Calculated properties

When the gas-phase dissociative electron attachment e⁻ + ZnMe(OSiH3) → ZnMe + SiH3O⁻ is calculated with CCSD(T)//ωB97X-D3(BJ) (remark: not checked against measurements), the E$_{th}$ (thermochemical, 0 K) is 1.64 eV.
When the PH$_{3}$⁺ + Ni(CO) + 2e⁻ fragmentation channel of gas-phase Ni(CO)(PH$_{3}$) under electron impact is calculated with CCSD(T)//ωB97X-D3(BJ) (remark: not checked against measurements; some of this molecule's thresholds have a large triples correction), the E$_{th}$ (thermochemical, 0 K) is 11.36 eV.
We ran PBE0-D3(BJ)//ωB97X-D3(BJ) on the gas-phase dissociative electron attachment e⁻ + SnCl3(OtBu) → SnCl2(OtBu)⁻ + Cl (remark: not checked against measurements) and found that its E$_{th}$ (thermochemical, 0 K) is -0.10 eV.
When the gas-phase ion-pair formation e⁻ + Hmmp → CH3OCH2C(CH3)OH⁺ + CH3⁻ + e⁻ (parent molecule: 1-methoxy-2-methyl-2-propanol) is calculated with ωB97M-V//ωB97X-D3(BJ) (remark: not checked against measurements), the E$_{th}$ (thermochemical, 0 K) is 9.42 eV.
We ran ωB97M-V//ωB97X-D3(BJ) on the gas-phase dissociative ionization e⁻ + Ga(allyl)Me → GaMe⁺ + allyl + 2 e⁻ (remark: not checked against measurements) and found that its E$_{th}$ (thermochemical, 0 K) is 8.55 eV.
When Br⁻ formation from gaseous SnBrI by electron-induced ion-pair dissociation, leaving SnI⁺ is calculated with r2SCAN-D4//ωB97X-D3(BJ) (remark: not checked against measurements), the E$_{th}$ (thermochemical, 0 K) is 7.08 eV.
When the RhH$_{2}$ + H⁺ + 2e⁻ channel in the electron ionization of gas-phase RhH$_{3}$ is calculated with PBE0-D3(BJ)//ωB97X-D3(BJ) (remark: not checked against measurements), the E$_{th}$ (thermochemical, 0 K) is 16.37 eV.
We ran CCSD(T)//ωB97X-D3(BJ) on the gas-phase dissociative ionization e⁻ + CF3CHF → C2HF3⁺ + F + 2 e⁻ (parent molecule: 1,2,2,2-tetrafluoroethyl radical) (remark: not checked against measurements) and found that its E$_{th}$ (thermochemical, 0 K) is 12.93 eV.
When the gas-phase ion-pair formation e⁻ + Cr(acac)3 → Cr(acac)2⁺ + acac⁻ + e⁻ (acac: acetylacetonato) is calculated with B2GP-PLYP-D3(BJ)//ωB97X-D3(BJ) (remark: not checked against measurements), the E$_{th}$ (thermochemical, 0 K) is 7.15 eV.
We ran r2SCAN-D4//ωB97X-D3(BJ) on electron-impact cracking of FCO gas to CO⁺ + F + 2e⁻ (remark: not checked against measurements) and found that its E$_{th}$ (thermochemical, 0 K) is 15.77 eV.
When the gas-phase dipolar dissociation e⁻ + C$_{7}$F$_{8}$ → C$_{6}$F$_{5}$⁻ + CF$_{3}$⁺ + e⁻ (parent molecule: octafluorotoluene) is calculated with ωB97M-V//ωB97X-D3(BJ) (remark: not checked against measurements), the E$_{th}$ (thermochemical, 0 K) is 10.39 eV.
We ran B2GP-PLYP-D3(BJ)//ωB97X-D3(BJ) on the gas-phase dissociative electron attachment e⁻ + SnCl3(NEtMe) → SnCl2(NEtMe) + Cl⁻ (remark: not checked against measurements) and found that its E$_{th}$ (thermochemical, 0 K) is -0.29 eV.
When electron-impact cracking of SiHClI$_{2}$ gas to SiHClI⁺ + I + 2e⁻ is calculated with B2GP-PLYP-D3(BJ)//ωB97X-D3(BJ) (remark: not checked against measurements), the E$_{th}$ (thermochemical, 0 K) is 10.55 eV.
When the gas-phase dissociative electron attachment e⁻ + GaHMe2 → GaHMe + CH3⁻ is calculated with r2SCAN-D4//ωB97X-D3(BJ) (remark: not checked against measurements), the E$_{th}$ (thermochemical, 0 K) is 3.11 eV.
When electron-impact cracking of PF$_{2}$Cl gas to PF$_{2}$⁺ + Cl + 2e⁻ is calculated with CCSD(T)//ωB97X-D3(BJ) (remark: not checked against measurements), the E$_{th}$ (thermochemical, 0 K) is 12.48 eV.
When the gas-phase DEA reaction RuO$_{2}$(OH) + e⁻ → RuO(OH)⁻ + O is calculated with B2GP-PLYP-D3(BJ)//ωB97X-D3(BJ) (remark: not checked against measurements; a ground state's spin is unsure), the E$_{th}$ (thermochemical, 0 K) is 3.43 eV.
We ran ωB97M-V//ωB97X-D3(BJ) on the gas-phase dissociative electron attachment e⁻ + AlMe(acac) → Al(acac)⁻ + CH3 (acac: acetylacetonato) (remark: not checked against measurements) and found that its E$_{th}$ (thermochemical, 0 K) is 1.17 eV.
We ran r2SCAN-D4//ωB97X-D3(BJ) on the gas-phase DEA reaction TiHF + e⁻ → TiF⁻ + H (remark: not checked against measurements) and found that its E$_{th}$ (thermochemical, 0 K) is 2.02 eV.
We ran ωB97M-V//ωB97X-D3(BJ) on the gas-phase dissociative electron attachment e⁻ + InF3(NHMe2) → InF3⁻ + HNMe2 (remark: not checked against measurements) and found that its E$_{th}$ (thermochemical, 0 K) is -0.81 eV.
When F⁻ formation from gaseous VF$_{5}$ by electron-induced ion-pair dissociation, leaving VF$_{4}$⁺ is calculated with B2GP-PLYP-D3(BJ)//ωB97X-D3(BJ) (remark: not checked against measurements), the E$_{th}$ (thermochemical, 0 K) is 9.69 eV.
When Cl⁻ formation from gaseous NbFCl by electron-induced ion-pair dissociation, leaving NbF⁺ is calculated with PBE0-D3(BJ)//ωB97X-D3(BJ) (remark: not checked against measurements), the E$_{th}$ (thermochemical, 0 K) is 8.91 eV.
We ran r2SCAN-D4//ωB97X-D3(BJ) on the gas-phase dissociative ionization e⁻ + GeF4(NMe3) → GeF4⁺ + NMe3 + 2 e⁻ (remark: not checked against measurements) and found that its E$_{th}$ (thermochemical, 0 K) is 15.33 eV.
When dissociative electron attachment to gas-phase Mo(CO)2(NH3) producing Mo(CO)2⁻ and NH3 is calculated with CCSD(T)//ωB97X-D3(BJ) (remark: not checked against measurements; some of this molecule's thresholds have a large triples correction; a ground state's spin is unsure), the E$_{th}$ (thermochemical, 0 K) is -0.08 eV.
When the gas-phase dissociative electron attachment e⁻ + MoOCl(OMe) → MoO(OMe)⁻ + Cl is calculated with CCSD(T)//ωB97X-D3(BJ) (remark: not checked against measurements; some of this molecule's thresholds have a large triples correction), the E$_{th}$ (thermochemical, 0 K) is 3.24 eV.
We ran B2GP-PLYP-D3(BJ)//ωB97X-D3(BJ) on the PO(OH) + O⁺ + 2e⁻ channel in the electron ionization of gas-phase PO$_{2}$(OH) (remark: not checked against measurements) and found that its E$_{th}$ (thermochemical, 0 K) is 18.53 eV.
We ran PBE0-D3(BJ)//ωB97X-D3(BJ) on the gas-phase ion-pair formation e⁻ + CMe2 → CMe⁺ + CH3⁻ + e⁻ (remark: not checked against measurements; a ground state's spin is unsure) and found that its E$_{th}$ (thermochemical, 0 K) is 12.15 eV.
We ran r2SCAN-D4//ωB97X-D3(BJ) on the gas-phase dissociative ionization e⁻ + SeOF3 → SeF3⁺ + O + 2 e⁻ (remark: not checked against measurements) and found that its E$_{th}$ (thermochemical, 0 K) is 11.80 eV.
When electron-impact cracking of CH$_{2}$ClI gas to CH$_{2}$I⁺ + Cl + 2e⁻ is calculated with B2GP-PLYP-D3(BJ)//ωB97X-D3(BJ) (remark: this method's mean absolute error is over its lab check's limit), the E$_{th}$ (thermochemical, 0 K) is 11.58 eV.
We ran B2GP-PLYP-D3(BJ)//ωB97X-D3(BJ) on the gas-phase ion-pair formation e⁻ + Si(iBu)Cl3 → Si(iBu)Cl2⁺ + Cl⁻ + e⁻ (remark: not checked against measurements) and found that its E$_{th}$ (thermochemical, 0 K) is 8.11 eV.
We ran PBE0-D3(BJ)//ωB97X-D3(BJ) on the gas-phase dissociative electron attachment e⁻ + Ta(O)H2 → TaH2 + O⁻ (remark: not checked against measurements; a ground state's spin is unsure) and found that its E$_{th}$ (thermochemical, 0 K) is 6.93 eV.
When dissociative electron attachment to gas-phase IrF yielding F⁻ and Ir is calculated with CCSD(T)//ωB97X-D3(BJ) (remark: not checked against measurements; includes a large, rough spin-orbit shift), the E$_{th}$ (thermochemical, 0 K) is 0.68 eV.
When dissociative electron attachment to gas-phase HCl yielding H⁻ and Cl is calculated with PBE0-D3(BJ)//ωB97X-D3(BJ) (remark: not checked against measurements), the E$_{th}$ (thermochemical, 0 K) is 3.72 eV.